[r²SCAN] La4Co2ZnCd2 intermetallic (space group Pm, #6), ε_biax = +3% in the (001) plane: DOS within ~0.2 eV of E_F = 0.718 states/eV per atom, energy relative to the unstrained structure = 8.729 meV/atom, mean in-plane stress (negative in compression) = 1.936 GPa
[GGA-PBEsol] Au3Ag4 intermetallic (space group I4/mmm, #139): DOS within ~0.2 eV of E_F = 0.269 states/eV per atom
[r²SCAN] lanthanum vanadium boride (La2V2B3) (space group C2/m, #12), fixed La2V2C3 cell: DOS within ~0.2 eV of E_F = 0.587 states/eV per atom
[GGA-PBEsol] Mo5Ni4 (space group I4/mmm), +1% uniaxial strain along [110]: DOS within ~0.2 eV of E_F = 0.915 states/eV per atom, energy relative to the unstrained structure = 0.712 meV/atom, stress along the uniaxial loading direction (positive for tension) = 1.575 GPa
[r²SCAN+rVV10] copper titanium sulfide (CuTiS3) (space group P21/m, #11): DOS within ~0.2 eV of E_F = 0.336 states/eV per atom
[GGA-PBEsol] La2PtNi (space group Pmc21): DOS within ~0.2 eV of E_F = 0.719 states/eV per atom
[r²SCAN] TiFeCo4 intermetallic (space group F-43m, #216) (remark: doubtful): DOS within ~0.2 eV of E_F = 0.861 states/eV per atom, spin polarization around the Fermi energy = -46.39 %, max. atomic spin moment m_s = 3.104 μ_B
[GGA-PBEsol] LuAl2Ga6 intermetallic (space group P6/mmm, #191) (remark: doubtful: the k-mesh, or the interpolation on it, may be too coarse): DOS within ~0.2 eV of E_F = 0.384 states/eV per atom
[GGA-PBEsol] Y5LiIn4 (space group P4/mmm), +2.4% uniaxial strain along [100]: DOS within ~0.2 eV of E_F = 0.742 states/eV per atom, energy relative to the unstrained structure = 1.149 meV/atom, stress along the uniaxial loading direction (positive for tension) = 0.138 GPa
[r²SCAN] Sc5SeO4 (space group R-3m, #166): DOS within ~0.2 eV of E_F = 0.486 states/eV per atom, Hill-averaged shear modulus G_H = 88.80 GPa, isotropic Young's modulus in the Voigt–Reuss–Hill (VRH) scheme = 223.7 GPa, elastic constant C11 = 273.5 GPa, elastic constant C12 = 88.72 GPa, elastic constant C13 = 105.0 GPa
[GGA-PBEsol] VFeRhPt intermetallic (space group Pmmm, #47), at p = 6 GPa (remark: doubtful): DOS within ~0.2 eV of E_F = 0.613 states/eV per atom, mean magnitude of the group velocity on the Fermi surface = 3.423 10⁵ m/s, spin polarization around the Fermi energy = -41.82 %, max. atomic spin moment m_s = 2.360 μ_B, magnetocrystalline anisotropy per atom (positive favours an easy axis over an easy plane) = -0.618 meV/atom, MAE density (easy axis if positive) = -7.720 MJ/m³
[HSEsol] NbBSe (space group R-3m, #166): DOS within ~0.2 eV of E_F = 0.152 states/eV per atom